HSE06 run on Sr2AcN2Cl in P-3m1 finished: calculated energy band gap = 1.86 eV
HSE06 run on YPTe in Pnma finished: calculated energy band gap = 0.46 eV
r2SCAN run on La2InAl2Sn in Imm2 finished: calculated energy band gap = 0.00 eV
HSE06 run on BaScBr5 in C2/c finished: calculated energy band gap = 3.80 eV
HSE06 run on Hg2SnBr6 in P-1 finished: calculated energy band gap = 2.27 eV
TASK run on LiCdPS4 in I-4 finished: calculated energy band gap = 3.91 eV
GW (G₀W₀@r2SCAN) run on SrHfS3 in Pnma, start: r²SCAN finished: calculated energy band gap = 1.84 eV
HSE06 run on Cs2SnBiAs in Pbam finished: calculated energy band gap = 1.11 eV
DD-r2SCANH with spin-orbit coupling run on BaSrAs2 in P63/mmc finished: calculated energy band gap = 0.65 eV
HSE06 run on KCdP in P4/nmm finished: calculated energy band gap = 1.33 eV
HSE06 run on BeBrCl in Cmmm finished: calculated energy band gap = 6.78 eV
r2SCAN run on SrPb(CO3)2 in Cm finished: calculated energy band gap = 4.30 eV
HSE06 run on Na2PdS2 in Cmc21 finished: calculated energy band gap = 2.03 eV
HSE06 run on CdCl2-type CdBr2 finished: calculated energy band gap = 4.03 eV [measured: band gap = 4.5 eV]
HSE06 run on SbTeI in C2/m finished: calculated energy band gap = 1.17 eV [measured: SbTeI (phase not stated): optical gap = 1.28 eV (in the basal plane, E perpendicular to c)]
HSE06 run on InSn2I5 in I4/mcm finished: calculated energy band gap = 1.83 eV